Calculated properties

According to LDA, PbHg3S2Te2 in Amm2 (remark: without LO-TO splitting) has a highest zone-center phonon of 286 cm⁻¹.